Calculated properties

crystal  symmetry  case  functional  remark  result
NiZrF6  R-3  at 300 K  r2SCAN+U  -  median free path (heat carriers) 10 nm; median speed (heat carriers) 2.5 km/s; median lifetime (heat carriers) 3.8 ps
Sr3SbN  P63/mmc, No. 194  600 K  r2SCAN+rVV10  -  lattice thermal conductivity (a) 0.77 W/(m K); lattice thermal conductivity (b) 0.77 W/(m K); lattice thermal conductivity (c) 2.7 W/(m K)
TaNiAs  Pnma, No. 62  electron carriers  HSE06 + spin-orbit coupling  -  Seebeck coefficient at 600 K (doping 1e+18 per cm³) 26 μV/K; Seebeck coefficient at 600 K (doping 1e+19 per cm³) 22 μV/K; Seebeck coefficient at 600 K (doping 1e+20 per cm³) -19 μV/K; Seebeck coefficient at 600 K (doping 1e+21 per cm³) -75 μV/K
LiAsF6  R-3  holes  r2SCAN + spin-orbit coupling  The holes are so heavy that they may hop rather than move in bands, which the calculation assumes  Seebeck coefficient at 300 K (doping 1e+18 per cm³) 911 μV/K; Seebeck coefficient at 300 K (doping 1e+19 per cm³) 712 μV/K; Seebeck coefficient at 300 K (doping 1e+20 per cm³) 514 μV/K; Seebeck coefficient at 300 K (doping 1e+21 per cm³) 314 μV/K
Ca2SnVO6  P21/c, No. 14  600 K  r2SCAN+U  -  lattice thermal conductivity within one 100 nm grain (a) 2.9 W/(m K); lattice thermal conductivity within one 100 nm grain (b) 2.9 W/(m K); lattice thermal conductivity within one 100 nm grain (c) 3.0 W/(m K)
Cs2CaTa6Cl18  R-3, No. 148  -  r2SCAN meta-GGA  -  electronic permittivity 3.97; ionic permittivity 2.66; refractive index 1.99; birefringence 0.006; reflectance below the gap 0.110; electronic polarisability 80.6 Å³ per formula unit
RhPS  Pca21, No. 29  -  r2SCAN meta-GGA  signs depend on the cell's orientation  piezoelectric stress coefficient (e15) 0.16 C/m²; piezoelectric stress coefficient (e24) 0.04 C/m²; piezoelectric stress coefficient (e31) 0.23 C/m²; piezoelectric stress coefficient (e32) -0.14 C/m²; piezoelectric stress coefficient (e33) -0.06 C/m²
SrFeIrO6  P312  -  r2SCAN+U  -  mean phonon frequency (Sr) 123 cm-1; mean phonon frequency (Fe) 271 cm-1; mean phonon frequency (Ir) 185 cm-1; mean phonon frequency (O) 423 cm-1
CsBrF4  Immm  -  r2SCAN meta-GGA  without LO-TO splitting  top optical phonon 513 cm-1
C4H4AgF4N2NbO  Cmce, No. 64  -  r2SCAN+rVV10 and r2SCAN  -  strongest infrared line 692 cm-1; strongest infrared line's intensity 1515 km/mol; total infrared intensity 4671 km/mol; highest polar longitudinal frequency 3235 cm-1
TiP-type ZrAs  P63/mmc, No. 194  -  r2SCAN meta-GGA  -  highest phonon energy 33 meV
C12H24Br2CaN6O7  C2, No. 5  -  r2SCAN+rVV10 and r2SCAN  -  elastic constant (C46) -2.1 GPa